DFT results

When Ca2BN2 (I4/mmm, tetragonal) is calculated with r2SCAN, the magnetisation is 0.11 T and the spin polarisation at Fermi level is 74 %.

When K2SrUSe4 (P2/m, monoclinic) is calculated with r2SCAN+rVV10, the magnetisation is 0.094 T.